* diamond cubic Si, Te–Te complex (TeSi–TeSi), charge 0, atom: Te with 3 Si at 2.57 to 2.58 Å, part of the defect: r2SCAN ΔSCF (remark: such values missed their lab check, which had only other elements; one k-point can split like atoms by about 0.3 eV) Te 3d initial-state CLS vs. Te_Si (q = +2) -1.42 eV